* trigonal ordered Sn0.5Ge0.25Si0.25 [P3m1, trigonal], +1.5% biaxial strain in the (0001) plane, other dimensions held: LAK elastic strain energy 5.358 meV atom⁻¹, mean in-plane normal stress in the tension-positive convention 1.926 GPa
* trigonal GaBP2 [P3m1, trigonal], +1.6% biaxial strain in the (0001) plane: PET-OMat-S (machine-learned potential) elastic strain energy 5.455 meV atom⁻¹, mean in-plane normal stress in the tension-positive convention 3.311 GPa
* trigonal In2AlP2As [P3m1, trigonal]: DFT (PBEsol) cell volume per atom 24.5 A^3/atom
* monoclinic WNb2VO8 [Pm, monoclinic], -3% uniaxial strain along [100]: DFT (PBEsol) longest O–X distance (X = first-shell neighbor) 2.066 Å, average transverse strain 1.158 %
* tetragonal ZrSi5N8 [I-4, tetragonal]: GFN1-xTB (tight binding) C33 242.0 GPa, C44 74.97 GPa, Hill-averaged Poisson ratio 0.361, isotropic aggregate V_P 8.600 km s⁻¹, shear sound speed (polycrystalline) 4.007 km s⁻¹, θ_D from the mean sound velocity 603.6 K
* monoclinic Pt3NiSi4 [Pm, monoclinic], -1% biaxial strain in the (010) plane: DFT (PBE) near-Fermi-level density of states (DOS, window half-width ≈ 0.2 eV) 0.272 states/eV per atom, elastic strain energy 2.158 meV atom⁻¹, mean in-plane normal stress in the tension-positive convention -2.533 GPa
* rhombohedral ordered AlTe0.5Se0.5 [R3m, rhombohedral]: DFT-LDA hole conductivity effective mass (directional harmonic mean) 0.304 m_e, Hill-averaged shear modulus G_H 18.11 GPa, E_VRH 45.18 GPa, C11 84.51 GPa, C12 22.79 GPa
* monoclinic PrSmO3 [P2/m, monoclinic]: HSE06 hybrid DFT max. atomic spin moment m_s 4.891 μ_B